Simulation summary

- Li<sub>2</sub>TaNbO<sub>6</sub> (R3), -1% biaxial strain in the (0001) plane: PBE hole mass (harmonic mean over directions) 1.862 m_e, energy relative to the unstrained cell 1.768 meV/atom, mean in-plane stress, positive in tension -2.284 GPa
- tetragonal copper tetraiodomercurate, +1.2% uniaxial strain along [110]: LDA (remark: doubtful: the gap is so narrow that the bands may be inverted) hole mass (harmonic mean over directions) 0.324 m_e
- ZnIn2Te4 (I-4), at 6 GPa: PBE+D3(BJ) hole mass (harmonic mean over directions) 0.150 m_e
- Cu<sub>4</sub>In<sub>3</sub>AlO<sub>8</sub> (C2/m), +0.75% biaxial strain in the (001) plane: PBEsol (remark: doubtful) hole mass (harmonic mean over directions) 3.334 m_e
- Al<sub>3</sub>GaSe<sub>6</sub> (R3): LDA hole mass (harmonic mean over directions) 0.470 m_e
- Al4As3Sb (Cm), +3% biaxial strain in the (010) plane: LDA hole mass (harmonic mean over directions) 0.205 m_e, energy relative to the unstrained cell 18.73 meV/atom, mean in-plane stress, positive in tension 4.082 GPa
- ZrTiO4 (Pc), on the lattice of HfZrO4: PBE (remark: doubtful) hole mass (harmonic mean over directions) 1.631 m_e
- HfZrO4 (P4/nbm), on the lattice of HfTiO4: GLLB-SC hole mass (harmonic mean over directions) 1.147 m_e
- Hf<sub>2</sub>ZrTiO<sub>8</sub> (C222), +3% biaxial strain in the (001) plane: PBEsol (remark: doubtful) hole mass (harmonic mean over directions) 1.832 m_e
- BiNbO4 (Cmmm): mBJ hole mass (harmonic mean over directions) 0.403 m_e
- ScYO<sub>3</sub> (P3m1), at 10 GPa: PBEsol hole mass (harmonic mean over directions) 0.845 m_e
- Hf2SrBaO6 (Imm2): PBE (remark: doubtful) hole mass (harmonic mean over directions) 2.172 m_e